Calculated properties

O vacancy near the interface of HfO2/SiO2 on Si(001), 1.1 Å deep in amorphous HfO2 from its first interface with SiO2, interface 2, site bonded to 3 Hf by TASK (remark: one site in one model; shallow levels aren't counted; a lower structure may be missing) → ground-state charge state in the p-type limit (EF at the Si VBM) 2 e, stable charge state at the Si CBM 0.00 e